Simulation summary

Compound  Space group  Case  Functional  Remark  Result  experiment
hexagonal VP₂  P6/mmm  -  LDA  -  density of states within about 0.2 eV of the Fermi energy 0.930 states/eV per atom  -
rhombohedral AgCrSeTe  R3m  +1.5% (0001) biaxial strain  r²SCAN  -  density of states within about 0.2 eV of the Fermi energy 0.445 states/eV per atom; average Fermi velocity 3.841 10⁵ m/s; spin polarisation near the Fermi level 95.88 %; maximum local spin moment 3.436 μB  -
trigonal MgAl₂CGe  P3m1  under 1.5 GPa  SCAN  -  density of states within about 0.2 eV of the Fermi energy 0.135 states/eV per atom  -
tetragonal GeIn₂S₂Te₂  I4̄m2  -  GGA-PBE  -  density of states within about 0.2 eV of the Fermi energy 0.321 states/eV per atom  -
tetragonal CaNi₂Ge₂  I4/mmm  keeping the CaNi₂Si₂ lattice  LAK  -  density of states within about 0.2 eV of the Fermi energy 0.572 states/eV per atom  -
hexagonal TiRuP  P6̄2m  under 2 GPa  RPBE  -  density of states within about 0.2 eV of the Fermi energy 0.767 states/eV per atom  -
cubic GaAlO₃  Pm3̄m  keeping the ScAlO₃ lattice  PW91  -  density of states within about 0.2 eV of the Fermi energy 0.383 states/eV per atom  -
TaSe2  -  sheet  PBEsol+SOC  -  density of states within about 0.2 eV of the Fermi energy 0.740 states/eV per atom  -
orthorhombic Hf₂TaTiN₄  Cmmm  -  GGA-PBEsol  -  density of states within about 0.2 eV of the Fermi energy 0.394 states/eV per atom  -
rhombohedral CaLu₂ZrCu₄  R3̄m  uniaxial strain ∥ [0001]: +0.75%  GGA-PBEsol  -  density of states within about 0.2 eV of the Fermi energy 0.761 states/eV per atom  -
rhombohedral PbSiCSn  R3m  +0.75% [11̄00]/[0001] shear strain  LDA  -  density of states within about 0.2 eV of the Fermi energy 0.313 states/eV per atom; average Fermi velocity 9.126 10⁵ m/s; elastic strain energy -0.018 meV atom⁻¹; shear stress -0.039 GPa  -
CuPt-ordered InGaSb₂  R3m  -  optB86b-vdW  -  density of states within about 0.2 eV of the Fermi energy 0.019 states/eV per atom  -
trigonal V₆CN₂  P312  -  GGA-PBE  -  density of states within about 0.2 eV of the Fermi energy 0.506 states/eV per atom  -
ZrCu2Ag  Fm-3m  -  LDA  -  density of states within about 0.2 eV of the Fermi energy 0.753 states/eV per atom; average Fermi velocity 4.092 10⁵ m/s  -
trigonal BaSi₂  P3̄m1  -1.5% (0001) biaxial strain  r²SCAN  -  density of states within about 0.2 eV of the Fermi energy 0.265 states/eV per atom; average Fermi velocity 5.787 10⁵ m/s; elastic strain energy 5.200 meV atom⁻¹; mean biaxial stress (tension positive) -2.235 GPa  -
orthorhombic Ag₂CuAl  Pmm2  keeping the Ag₂CuSn lattice  GGA-PBEsol  -  density of states within about 0.2 eV of the Fermi energy 0.352 states/eV per atom  -
Pb2ZnTe3  I4/mmm  -  r²SCAN  doubtful  density of states within about 0.2 eV of the Fermi energy 0.060 states/eV per atom  -
ZrTiNbN3  I4mm  -  LDA  -  density of states within about 0.2 eV of the Fermi energy 0.434 states/eV per atom  -
hexagonal Mo₂RuN₃  P6̄m2  -  r²SCAN  -  density of states within about 0.2 eV of the Fermi energy 0.532 states/eV per atom  -
antifluorite Mg₂Pb  -  uniaxial strain ∥ [110]: -2%  r2SCAN+D3(BJ)  -  density of states within about 0.2 eV of the Fermi energy 0.040 states/eV per atom; elastic strain energy 2.699 meV atom⁻¹; applied uniaxial stress (σ > 0 for tension) -1.616 GPa  -
rhombohedral TiNi  R3̄m  under 9 GPa  GGA-PBEsol  -  density of states within about 0.2 eV of the Fermi energy 1.155 states/eV per atom; average Fermi velocity 3.138 10⁵ m/s; enthalpy relative to the CsCl-type phase 270.2 meV atom⁻¹  -
rhombohedral PtNi₅Al₂  R3̄m  -  SCAN  doubtful  density of states within about 0.2 eV of the Fermi energy 0.728 states/eV per atom  -
EuAgAs  P63/mmc  -  GGA-PBE  doubtful  density of states within about 0.2 eV of the Fermi energy 0.562 states/eV per atom; spin polarisation near the Fermi level 94.15 %  -
cubic Ba₆In₂NF  Fm3̄m  uniaxial strain ∥ [001]: -3.6%  GGA-PBEsol  -  density of states within about 0.2 eV of the Fermi energy 0.870 states/eV per atom; elastic strain energy 5.075 meV atom⁻¹; applied uniaxial stress (σ > 0 for tension) -1.452 GPa  -
monoclinic Ta₃W₄Ag  Pm  uniaxial strain ∥ [010]: +1%  GGA-PBE  -  density of states within about 0.2 eV of the Fermi energy 0.708 states/eV per atom; elastic strain energy 1.063 meV atom⁻¹; applied uniaxial stress (σ > 0 for tension) 2.160 GPa  -
orthorhombic VWSi₄  F222  -  SCAN  -  density of states within about 0.2 eV of the Fermi energy 0.472 states/eV per atom  -
TiReS₃Se  -  ultrathin sheet  r²SCAN  -  density of states within about 0.2 eV of the Fermi energy 0.253 states/eV per atom  -
hexagonal Mn₃Fe₃Sn₂  P6̄m2  +3% (0001) biaxial strain  GGA-PBE  doubtful: the cell may not be fully relaxed  density of states within about 0.2 eV of the Fermi energy 0.994 states/eV per atom; spin polarisation near the Fermi level -21.13 %; maximum local spin moment 2.618 μB; elastic strain energy 21.59 meV atom⁻¹; mean biaxial stress (tension positive) 5.494 GPa  -
tetragonal Ba₂BiNbO₆  P4/mmm  keeping the Pb₂BiNbO₆ lattice  GGA-PBE  -  density of states within about 0.2 eV of the Fermi energy 0.118 states/eV per atom  -
tetragonal Mg₂HgZnO₄  P4/mmm  +0.5% (100) biaxial strain  r²SCAN  -  density of states within about 0.2 eV of the Fermi energy 0.084 states/eV per atom; elastic strain energy 0.161 meV atom⁻¹; mean biaxial stress (tension positive) 0.655 GPa  -
fcc Pt  -  -  LAK  -  density of states within about 0.2 eV of the Fermi energy 1.853 states/eV per atom; average Fermi velocity 3.994 10⁵ m/s; G_H 33.21 GPa; Hill-averaged Young's modulus 94.61 GPa; C11 249.1 GPa; C12 187.9 GPa  shear modulus 61 GPa (fcc), Young's modulus 167 GPa (thin rod), C11 347 GPa (fcc), C12 250.7 GPa (fcc, 298 K)
trigonal SnWS₂Se₂  P3m1  -  r²SCAN  -  density of states within about 0.2 eV of the Fermi energy 0.241 states/eV per atom  -